Calculated properties

Calculations on the gas-phase reaction Bi(NEt2)3 + NH3 → Bi(NH2)(NEt2)2 + HNEt2 with r2SCAN-D4//PBE0-D3(BJ) (remark: not checked against measurements) yield an enthalpy of reaction at 298 K of 1.8 kJ/mol.

Calculations on an O vacancy with added H near the interface of orthorhombic Hf0.5Zr0.5O2(100) on amorphous SiO2 (0.3 Å into the orthorhombic Hf0.5Zr0.5O2 from interface 1) with HISS (remark: one site in one model; includes a wider rearrangement of the stack; the same calculation in HSE06 missed its lab check) yield a trap energy above the o-Hf0.5Zr0.5O2 valence band maximum, +1/-1 transition of 5.00 eV.

With transition-state theory on ωB97M-V//r2SCAN+rVV10, we obtain for the reaction O-H* + AlMe3 → O-AlMe2* + CH4 (AlMe3 = trimethylaluminium) at a full inhibitor layer of bis(dimethylamino)dimethylsilane (bound by SiMe2(NMe2)2 + H* → SiC4H12N* + C2H7N; 2.1 per nm²), less one molecule per cell, on OH-terminated amorphous SiO2 (4.1 OH nm⁻²) (lateral cell area 1.45 nm², under 10 Pa of gas) (remark: not checked against measurements; one patch of a glass that a learned potential made; the reference layer relaxed to a lower form; the slab has a lower form; with estimated vibrations) a log10 of the net rate per site in s⁻¹ at 150 °C, ignoring competing reactions of 2.6, a log10 of the net rate per site in s⁻¹ at 250 °C, ignoring competing reactions of 2.4 and a log10 of the net rate per site in s⁻¹ at 350 °C, ignoring competing reactions of 1.9.

With PBEsol on r2SCAN geometries, we obtain for slip by 1/6[11-2] on (111) in CdTe in F-43m (in the glide set) (remark: not checked against measurements) an unstable stacking energy, atoms relaxed only perpendicular to the fault plane of 541 mJ/m² and a generalized stacking fault energy (GSFE) at the end of the slip path, relaxed only normal to the fault plane of 13.7 mJ/m².

Calculations on an O atom (bonded to 3 In; to 3 In and 1 Zn without the defect; 2.95 Å from the defect) at interstitial H (charge +1; as a hydroxyl; nearest metals In at 2.5 Å, Zn at 2.5 Å, Zn at 2.5 Å, Zn at 2.7 Å and In at 2.8 Å) in non-crystalline In–Ga–Zn oxide with [In]:[Ga]:[Zn] = 1:1:4 with DFT-r2SCAN (remark: not checked against measurements; a learned potential made the glass; includes a lasting rearrangement of the glass; without the cell's charged background, about 0.2 eV higher per unit of positive charge; with the core hole its sign may differ) yield an initial-state O 1s core-level binding energy shift relative to the O average in the defect-free film of -0.69 eV and an initial-state ΔBE(O 1s) vs. the same atom without the defect of -0.44 eV.

Calculations on the gas-phase reaction ZrEtCl3 → ZrEtCl2 + Cl with PBE0-D3(BJ) (remark: not checked against measurements) yield a reaction enthalpy for bond cleavage at 298 K of 486.8 kJ/mol and a reaction entropy at 298 K and 1 bar of 128 J/(mol K).

Calculations on an indium dopant on a magnesium site (In_Mg) in periclase (MgO) (q = +1) with HSE06 (partly with r2SCAN force constants) + T-matrix (remark: not checked against measurements; the defect's scattering is probably a little low; a weak resonance can come from the cell's size) yield a resonance frequency for phonon scattering of 4.6 THz.

With optB88-vdW//rev-vdW-DF2, we obtain for CH3O on CoSi(100) with mixed Co/Si termination (slab cell with a surface area of 1.17 nm²) (remark: not checked against measurements; the surface itself rearranges; at best metastable in rev-vdW-DF2; may be far too high, as forms that rebuild the surface were set aside) a mean energy of formation per adspecies at a surface density of 12.8 nm⁻², relative to CH4(g), H2O(g) and H2(g) of 1.22 eV.

Calculations on interstitial O at the coincidence interface of B20 CoSi(001) with O-terminated α-quartz SiO2(0001) (lowest-energy interstitial site, 1 solute per 1.54 nm², 8:7 surface-cell coincidence, twist 0°, SiO2 strain 2.9% and 1.8%) with DFT-r2SCAN (remark: not checked against measurements; an idealized interface, with no sites tried inside the SiO2; the partner has distorted; may not be fully relaxed; the host has moments that may be an artifact; the interface was relaxed in a higher electronic state) yield a segregation energy relative to an interstitial site in bulk CoSi (negative = favourable) of -4.14 eV.

With DLPNO-CCSD(T)/CBS//B3LYP-D4 plus ωB97M-V/SMD solvation, we obtain for the aqueous cleavage of the Si-O bond of Si(OH)2-O in the ring Si(OH)2O(Si(OH)2O) (a cluster model of strained SiO2) by OH⁻ (3 extra explicit H2O, [etchant] = 1 M, associative pathway) (remark: this method missed its lab check) a Gibbs free energy of activation ΔG‡ at 25 °C for the greatest climb from the reactants or any previously reached minimum of 49.1 kJ/mol and a log10 of the reaction rate per bond in 1/s from the Eyring equation at 25 °C with 1 M etchant of 4.2.

With TASK, we obtain for hydrogen interstitial close to the amorphous ZrO2/amorphous Al2O3 interface (1.7 Å from interface 1 in a-Al2O3, bonded to 1 O for q = +1 and to 1 Al for q = -1) (remark: one site in one model; the same calculation in HSE06 missed its lab check) a +1/-1 CTL referenced to the VBM of amorphous ZrO2 of 3.47 eV.

With transition-state theory on RPBE//r2SCAN+rVV10, we obtain for the reaction H* + H* → H2(g) (recombinative desorption) at the two atoms of one dimer (Si-H and Si-H) on H-covered Ge(001)-2×1, with its top layer of Si (in-plane supercell area 2.56 nm²) (remark: r2SCAN+rVV10 missed its lab check on barriers) a common logarithm of the reaction rate constant over the barrier (s⁻¹) at T = 300 °C of -7.4, a common logarithm of the reaction rate constant over the barrier (s⁻¹) at T = 400 °C of -4.3 and a common logarithm of the reaction rate constant over the barrier (s⁻¹) at T = 500 °C of -2.0.

Calculations on Si on Zn's site in wurtzite ZnO in P63mc (charge +2, no free-carrier scattering, 1e20 defects/cm³, averaged over directions) with PBEsol (partly with r2SCAN force constants) + T-matrix and Boltzmann transport (remark: the same calculation in r2SCAN missed its lab check on dopants that give free carriers) yield a LTC at 300 K with the defect modelled solely by its mass difference ΔM of 43.0 W/m·K.

Calculations on the gas-phase dissociative electron attachment e⁻ + PH2(iPr) → PH2 + iPr⁻ with PBE0-D3(BJ)//ωB97X-D3(BJ) (remark: not checked against measurements) yield a 0 K thermochemical threshold energy of 3.11 eV.

With harmonic transition-state theory on r2SCAN+rVV10//rev-vdW-DF2, we obtain for the reaction BHOC(CF3)(CHC(CF3)(O))* → BOC(CF3)(CHC(CF3)(O))* + H* on Ir(111) (remark: the same calculation in rev-vdW-DF2 missed its lab check on barriers; the barrier may be too low, as DFT didn't follow the whole path) a lg(k_fwd/s⁻¹) at 200 °C of 12.7, a lg(k_fwd/s⁻¹) at 300 °C of 12.6, a lg(k_fwd/s⁻¹) at 400 °C of 12.6 and a log₁₀(k_−1/s⁻¹), reverse step, per site with θ = 1 for each reacting adsorbate, T = 300 °C of 5.7.

Calculations on an O atom (neighbours Zn at 1.98 Å (which has 4 O), Zn at 2.18 Å (4 O), In at 2.21 Å (6 O), In at 2.25 Å (6 O); 1.75 Å from the defect) at an O vacancy holding one H (charge +1; as H on metal; the missing O was bonded to 1 In, 1 Ga and 2 Zn; nearest metals Ga at 1.9 Å, Zn at 2.0 Å, In at 2.1 Å, Zn at 2.6 Å and Ga at 3.5 Å) in a-InGaZnO4 (cooling rate 270 K/ps) with DFT-r2SCAN (remark: not checked against measurements; a learned potential made the glass; without the cell's charged background, about 0.2 eV higher per unit of positive charge; with the core hole its sign may differ) yield an initial-state O 1s core-level binding energy shift relative to the O average in the defect-free film of 0.11 eV and an initial-state ΔBE(O 1s) vs. the same atom without the defect of 0.64 eV.

Calculations on the formation of NH2NH* and H* from N2H4* on the Ru(0001) slab with EtCp preadsorbed at a surface density of 1.9 nm⁻² (slab cell with a surface area of 1.59 nm²) with RPBE//rev-vdW-DF2 (remark: the reactant is unbound in this method, so this means little) yield a reaction barrier measured from the adsorbed reactant of 1.00 eV.

With r2SCAN+rVV10, we obtain for a Cl atom (bonded to Si of the surface; Cl-surface Si 2.07 Å) of reacted Cl2 (split into 2 × Cl (on Si)) on Cl/Si(100)-(2×1) (1 ML, one Cl per dimer atom) (adsorption density 0.85 nm⁻²) (remark: other products may be lower) a height h above the top non-H atom of the adsorbate-free slab of -0.5 angstrom.

With r2SCAN+rVV10, we obtain for one Xe atom in Si4O5N2 (amorphous) (in the bottleneck ring (6 Si, 3 N, 3 O) of one supercell, centered 1.94 Å from the nearest atom of the undistorted network, nearest contact 2.79 Å (Xe–Si)) (remark: a learned potential made the glass) a hop length d over the migration barrier of 6.0 angstrom, a largest net host-atom displacement for the hop across the barrier of 0.7 angstrom, an E_m of that single hop from its higher-energy site (coarser settings) of 1.57 eV and a ΔE‡ for that one hop from the deeper to the shallower site (coarser settings) of 2.97 eV.

With r2SCAN+rVV10, we obtain for the etch step (*N)2GeF2 + H2O(g) → (*N)GeF2(OH) + *NH (H2O breaking the Ge-N back bond; once the site has reacted with 1 HF; Ge in place of the reacting Si atom; the site also has a dative bond to *NH2) on β-Si3N4(0001) with surface group densities of 6.0 nm⁻² for NH2 and 6.0 nm⁻² for NH (A_cell = 1.50 nm²) (remark: charges from the smooth valence density) a net Bader charge on the N atom involved in the reaction at the transition state of -2.09 e, a net Bader charge on the Ge atom involved in the reaction at the transition state of 2.44 e, a net Bader charge on the O atom involved in the reaction at the transition state of -1.29 e and a net Bader charge on the H atom involved in the reaction at the transition state of 0.55 e.

With r2SCAN+rVV10, we obtain for NiCp2 adsorbed on hydroxylated monoclinic ZrO2(-111), with 4.5 bridging OH per nm² (not dissociated, surface concentration 0.75E14 cm-2) a shortest bond from adsorbate C to surface Zr of 2.86 angstrom, a largest-magnitude change in Ni-C bond length on adsorption (signed) of -0.013 angstrom and a maximum change in C–C bond length upon adsorption of 0.010 angstrom.

Calculations on one Xe atom in 7 at.% F-doped silica glass (SiOF) modeled as Si36F8O68 (at rest in the lowest-energy site of one cell, centered 3.61 Å from the nearest atom of the pristine glass, shortest contact Xe–F 3.64 Å) with r2SCAN+rVV10 (remark: the glass is a bond-switching model) yield a Bader effective charge of xenon of 0.03 e, a greatest distance moved by any atom of the glass of 0.12 angstrom and a strain energy stored in the glass of 0.01 eV.

With r2SCAN+rVV10, we obtain for one He atom in Si30C10O55H30 supercell representing OSG (SiCOH) with 1 terminal methyl per 3 Si (saddle-point configuration at one amorphous cell's bottleneck, nearest atom 1.97 Å from the bottleneck center in the gas-free matrix, minimum penetrant–matrix distance He–H 2.14 Å) (remark: the glass is a bond-switching model; what the saddle joins is unconfirmed; the top is approximate, as no saddle converged) a Bader effective charge of helium of -0.02 e, a greatest distance moved by any atom of the glass of 0.24 angstrom and a strain energy stored in the glass of 0.03 eV.

With r2SCAN+rVV10, we obtain for one He atom in H-free amorphous silicon oxycarbide with 9 at.% C (Si42C10O64 model) (diffusion-path bottleneck for a single cell, surrounding ring of 6 Si, 1 C and 5 O, nearest atom of the undisturbed glass 1.78 Å from the centre, closest gas–glass pair He–O at 2.16 Å, evaluated at the transition state) (remark: the glass is a bond-switching model) a Bader effective charge of helium of -0.02 e, a greatest distance moved by any atom of the glass of 0.39 angstrom and a strain energy stored in the glass of 0.21 eV.

With DFT-HSE06, we obtain for LaNi in Cmcm (r2SCAN structure, axes a < c < b) a ballistic-limit conductance per cross-sectional area, current crossing the (001) plane of 0.742 ×10¹⁵ S/m², a ballistic-limit conductance per cross-sectional area, current crossing the (100) plane of 0.575 ×10¹⁵ S/m², a ballistic-limit conductance per cross-sectional area, current crossing the (010) plane of 0.445 ×10¹⁵ S/m², a ballistic-limit conductance per cross-sectional area, current crossing the (110) plane of 0.566 ×10¹⁵ S/m², a ballistic-limit conductance per cross-sectional area, current crossing the (101) plane of 0.688 ×10¹⁵ S/m² and a ballistic-limit conductance per cross-sectional area, current crossing the (011) plane of 0.705 ×10¹⁵ S/m².

With r2SCAN on HSE06 geometries, we obtain for a titanium monovacancy (V_Ti) in tetragonal SrTiO3 (charge -3, spin 1/2, about C1 symmetry, nucleus: O with 2 Ti at 1.88 to 2.05 Å and 2 Sr at 2.58 to 2.60 Å, 2.79 Å from the atom with the most spin) (remark: this charge is never the stable one; some of the distortion may be the host's own) a quadrupolar coupling constant χ of oxygen-17 of -1.34 MHz and a spin density integrated over the atom's Voronoi cell of 0.018 electrons.

With ωB97M-V/SMD//B3LYP-D4, we obtain for the oxidation of the Si–Ge bond in SiGe (modeled as the cluster SiH2(GeH3)-GeH3) by H2O2 together with H3O⁺ in water (3 extra explicit H2O, preassociated etchant at 1 mol/L, concerted oxidation) (remark: this method missed its lab check; ωB97M-V's barriers for Ge and SiGe are far above those from measured etch rates) a contribution of the gas-phase electronic energy to Δ‡G at T = 25 °C of 141.3 kJ/mol, an implicit solvation contribution to the free energy barrier at 25 °C of -57.1 kJ/mol, a ΔZPE term of the free-energy barrier ΔG‡ at 25 °C of -2.9 kJ/mol, a finite-temperature enthalpy correction to the Gibbs free energy barrier (without ZPVE) at 25 °C of 1.1 kJ/mol and a -TΔS term in the Gibbs free energy barrier at 25 °C of 49.0 kJ/mol.

With PBEsol ΔSCF on r2SCAN+rVV10 geometries, we obtain for a C atom (bonded to O and Mo; one of 5 alike) of intact adsorbed Mo(CO)6 on bare TiN (100) substrate (adsorption density 0.86 nm⁻²) (remark: not checked against measurements; a charge-transfer final state, so the main line may lie higher) a C 1s core-level shift (work function of the adsorbate-free surface added) with respect to C bound to O and Mo in gaseous molybdenum hexacarbonyl of -3.95 eV.

With r2SCAN+rVV10, we obtain for wurtzite AlN with Sc on 33.3% of the cation sites ((0001) film at -1% biaxial strain, one quasi-random Al32Sc16N48 cell) a cell volume normalised by the number of cation sites of 22.83 Å^3, a c/a axial ratio of 1.566, an internal parameter u averaged over the cell of 0.3893 and an average in-plane stress (positive = tensile, negative = compressive) of -3.1 GPa.

Calculations on the gas-phase dissociative ionization e⁻ + Si(iPr)Cl2 → SiCl2⁺ + iPr + 2 e⁻ with ωB97M-V//ωB97X-D3(BJ) (remark: not checked against measurements) yield a 0 K thermochemical threshold energy of 11.24 eV.

Calculations on the fourth transition state in the aqueous oxidation of the Ge-Si bond of Ge(OSiH3)3-SiH3 (a cluster model of SiGe under its native oxide) by HO2⁻ (3 further explicit waters, etchant at 1 mol/L, multistep oxidation; at this point: Ge-O forms and O-O breaks) with B3LYP-D4/C-PCM yield a r(Ge–Si_leaving) of 4.794 angstrom, a modulus of the imaginary frequency ω_i of 433 cm-1, a germanium–oxygen separation along the forming bond of 2.396 angstrom and a ∠(forming bond, bond to LG) of 17 deg.

With rev-vdW-DF2, we obtain for an ordered monolayer of the phosphonic acid C12H27O3P (R-PO(OH)2 → RPO3H* + ½ H2, R = dodecyl) on unmodified gold (111) (3.92 molecules/nm², 2 per cell) (remark: without the herringbone reconstruction) a gauche defect count of the molecular tails of 0 per cell, a mean molecule–substrate bond count of 2 per molecule and an average distance from the adsorbate's O to the surface Au atoms it is bonded to of 2.30 angstrom.